one Au atom on free-standing graphene with a single C vacancy under 6% biaxial tensile strain
functional: r2SCAN+rVV10
remark: this method missed its lab check
binding energy at the most stable site, relative to the free atom (positive = bound): 4.01 eV
transition-state energy for penetration relative to the free atom: -3.43 eV
energy of the Au atom at its global minimum site, bulk Au as reference: -0.19 eV
energy change on moving one Au atom from the bulk to the transition state for crossing the sheet: 0.38 eV
lowest-energy-site energy with respect to an adatom on the pristine monolayer: -3.35 eV
saddle-point energy for permeation through the sheet, relative to an adatom on the pristine sheet: -2.77 eV

isolated Cs atom on substrate-free 1H-MoS$_{2}$ single layer with two side-by-side through-thickness S divacancies
functional: HSE06+rVV10 on r2SCAN+rVV10 geometries
remark: the same calculation in r2SCAN+rVV10 missed its lab check
binding energy at the most stable site, relative to the free atom (positive = bound): 3.70 eV
transition-state energy for penetration relative to the free atom: 1.13 eV
lowest-energy-site energy with respect to an adatom on the pristine monolayer: -1.52 eV
saddle-point energy for permeation through the sheet, relative to an adatom on the pristine sheet: 3.31 eV

Fe/1H-MoS$_{2}$ free-standing monolayer with two adjacent top-face S monovacancies (one Fe atom)
functional: r2SCAN+rVV10
remark: this method missed its lab check
binding energy at the most stable site, relative to the free atom (positive = bound): 3.98 eV
transition-state energy for penetration relative to the free atom: -0.85 eV
energy of the Fe atom at its global minimum site, bulk Fe as reference: 0.91 eV
energy change on moving one Fe atom from the bulk to the transition state for crossing the sheet: 4.04 eV
lowest-energy-site energy with respect to an adatom on the pristine monolayer: -1.90 eV
saddle-point energy for permeation through the sheet, relative to an adatom on the pristine sheet: 1.23 eV

Na single atom on defective free-standing 1H-MoTe$_{2}$ monolayer with one missing Mo atom
functional: HSE06+rVV10 on r2SCAN+rVV10 geometries
remark: the same calculation in r2SCAN+rVV10 missed its lab check
binding energy at the most stable site, relative to the free atom (positive = bound): 2.04 eV
transition-state energy for penetration relative to the free atom: -0.70 eV
lowest-energy-site energy with respect to an adatom on the pristine monolayer: -0.87 eV
saddle-point energy for permeation through the sheet, relative to an adatom on the pristine sheet: 0.47 eV

Cu [Fm-3m], Zn_Cu-O_i pair, 108 atoms in the defect-free supercell
functional: PBEsol on rescaled r2SCAN geometries
remark: not checked against measurements
binding energy (most stable structure identified, positive for attraction and negative for repulsion): 0.061 eV

one Sb atom on a free-standing 1H-MoTe$_{2}$ monolayer with a top-bottom Te vacancy pair at the closest possible separation
functional: HSE06+rVV10 on r2SCAN+rVV10 geometries
remark: the same calculation in r2SCAN+rVV10 missed its lab check
binding energy at the most stable site, relative to the free atom (positive = bound): 3.65 eV
transition-state energy for penetration relative to the free atom: -3.69 eV
lowest-energy-site energy with respect to an adatom on the pristine monolayer: -3.16 eV
saddle-point energy for permeation through the sheet, relative to an adatom on the pristine sheet: -3.19 eV

lone Cr atom on a substrate-free pristine GaSe single layer
functional: HSE06+rVV10 on r2SCAN+rVV10 geometries
remark: the same calculation in r2SCAN+rVV10 missed its lab check
binding energy at the most stable site, relative to the free atom (positive = bound): 0.94 eV
transition-state energy for penetration relative to the free atom: 0.04 eV

Ir [Fm-3m], Ti_Ir-N_i pair, 108 atoms in the defect-free supercell
functional: r2SCAN
remark: not checked against measurements
binding energy (most stable structure identified, positive for attraction and negative for repulsion): 0.346 eV